Q: What does hybrid DFT (HSE06) give for a RaSnF₆(112̄0) slab (R3̄) (film 7.6 angstroms in thickness) (remark: doubtful: it includes the strain energy of another functional's geometry)?
A: The surface energy σ is 0.18 J/m².

Task: estimate the SevenNet-0 (machine-learned potential) result for the (11-20) surface of RbAu3Si (R3m) (10.2 Å film).
Answer: surface energy σ 0.39 J/m²

Q: What does hybrid DFT (HSE06) give for the L12 TiAl$_{3}$(111) surface (4.6 Å film) (remark: doubtful: it includes the strain energy of another functional's geometry)?
A: The surface energy σ is 1.32 J/m².

Task: estimate the r2SCAN+rVV10 result for the Pd$_{5}$NiGeSi$_{2}$(010) surface (Amm2) (16.9 Å film).
Answer: surface energy σ 1.84 J/m²